{"compound": "Ag₂SiS₃", "space_group": "Cc, No. 9", "method": "GGA-PBEsol", "electron effective mass [m0]": 0.19}
{"compound": "NbAlCo", "space_group": "P6₃/mmc, No. 194", "method": "HSE", "Voigt-Reuss-Hill Poisson ratio ν_VRH": 0.345, "speed of sound (longitudinal, polycrystalline) [km/s]": 6.366, "vt (polycrystal) [km/s]": 3.093, "Debye temperature from elastic constants [K]": 430.3}
{"compound": "InGaAl₅P₇", "space_group": "R3m, No. 160", "method": "r²SCAN", "G_Hill [GPa]": 48.97, "E_Hill [GPa]": 123.5, "single-crystal elastic constant C11 [GPa]": 160.3, "single-crystal elastic constant C12 [GPa]": 53.45, "single-crystal elastic constant C13 [GPa]": 43.88}
{"compound": "BaYSe₂H", "space_group": "P4/mmm, No. 123", "method": "GGA-PBEsol", "formation enthalpy [eV per atom]": -1.6}
{"compound": "CrRh₂Te₄", "space_group": "C2/m, No. 12", "method": "BLYP", "remark": "doubtful: it includes the strain energy of another functional's geometry", "formation enthalpy [eV per atom]": -0.1}
{"compound": "SnGe₆Se₃S₂Te₂", "space_group": "Imm2, No. 44", "system": "2 GPa", "method": "SOGGA11", "calculated band gap [eV]": 0.0}
{"compound": "hafnium(IV) sulfide", "system": "sheet", "method": "rev-vdW-DF2", "valence band maximum below the vacuum level [eV]": 6.7}
{"compound": "PtIn₂", "space_group": "I4/mcm, No. 140", "method": "MACE-MPA-0 (machine-learned potential)", "formation enthalpy [eV per atom]": -0.4}
{"compound": "SrLa₂Nb₂O₉", "space_group": "I4/mmm, No. 139", "method": "rMS-RPBEl", "calculated smallest direct gap [eV]": 2.099}
{"compound": "Ba₂SrWO₆", "space_group": "C2/m, No. 12", "method": "HSE", "cell volume per atom [A^3/atom]": 16}
{"compound": "HfPdNiGa", "space_group": "F-43m, No. 216", "method": "MS-B86bl", "cell volume per atom [A^3/atom]": 15}
{"compound": "SnC₂N₂Se₂", "space_group": "P-1, No. 2", "system": "keeping the SnC₂N₂S₂ lattice", "method": "HSE", "calculated smallest direct gap [eV]": 2.835}
{"compound": "ReMo3S8", "space_group": "Imm2", "method": "r2SCAN-L", "DOS near EF (about ±0.4 eV) [states/eV per atom]": 0.273}
{"compound": "Sc₄CPb₂", "space_group": "I4/mmm, No. 139", "method": "r²SCAN", "bulk modulus K [GPa]": 80}
{"compound": "Ac2HfN2S2", "space_group": "I4/mmm", "method": "SevenNet-l3i5+D3(BJ) (machine-learned potential)", "G_Hill [GPa]": 66.84, "E_Hill [GPa]": 172.6, "single-crystal elastic constant C11 [GPa]": 277.3, "single-crystal elastic constant C12 [GPa]": 105.8, "single-crystal elastic constant C13 [GPa]": 58.58, "single-crystal elastic constant C33 [GPa]": 247.9}
{"compound": "Nb2Re2Se5Te3", "space_group": "P3m1", "method": "GAM", "DOS near EF (about ±0.4 eV) [states/eV per atom]": 0.732, "spin polarization near EF [%]": 10.70}